formula & system & theory & remark & result \\
\hline
reaction Ir(cod)(Cp)* → Ir(cyclo[CCHCHCHCH])(cod)* + H* on Ir(211) & cod: 1,5-cyclooctadiene & harmonic transition-state theory on RPBE//rev-vdW-DF2 & - & log₁₀ of the forward rate constant kf (s⁻¹) at 200 °C 13.0; log₁₀ of the forward rate constant kf (s⁻¹) at 300 °C 13.1; log₁₀ of the forward rate constant kf (s⁻¹) at 400 °C 13.1; log10 of the reverse rate constant in s⁻¹ at 300 °C, per site at unit coverages -10.8; log10 γ at 300 °C, γ = reaction probability per gas-surface collision -6.3 \\
SiHBr* → SiH* + Br* on W(110) & - & harmonic transition-state theory on r2SCAN+rVV10//rev-vdW-DF2 & the same calculation in rev-vdW-DF2 missed its lab check on barriers & log₁₀ of the forward rate constant kf (s⁻¹) at 200 °C 8.1; log₁₀ of the forward rate constant kf (s⁻¹) at 300 °C 8.8; log₁₀ of the forward rate constant kf (s⁻¹) at 400 °C 9.3; log10 of the reverse rate constant in s⁻¹ at 300 °C, per site at unit coverages -0.5 \\
surface reaction HCOOH(ads) + I(ads) → HCOO(ads) + HI(ads) on Mo(321) & - & harmonic transition-state theory on optB88-vdW//rev-vdW-DF2 & the same calculation in rev-vdW-DF2 missed its lab check on barriers & log10 of the site-normalized forward rate constant in s⁻¹ at unit coverages, 200 °C 1.9; log10 of the site-normalized forward rate constant in s⁻¹ at unit coverages, 300 °C 3.8; log10 of the site-normalized forward rate constant in s⁻¹ at unit coverages, 400 °C 5.2; log10 of the reverse rate constant in s⁻¹ at 300 °C, per site at unit coverages 10.9 \\
SiClI* dissociation to SiI* + Cl* over the hexagonal MoSi2(10-11) surface with Si termination & - & harmonic transition-state theory on RPBE//rev-vdW-DF2 & the surface itself rearranges & log₁₀ of the forward rate constant kf (s⁻¹) at 200 °C 9.7; log₁₀ of the forward rate constant kf (s⁻¹) at 300 °C 10.1; log₁₀ of the forward rate constant kf (s⁻¹) at 400 °C 10.4 \\